Simulation summary

Compound	Symmetry	System	Functional	Calculated smallest direct gap [eV]
Na3ScF6	Fm-3m, No. 225	with the lattice vectors of Na3AlF6	PBEsol	6.120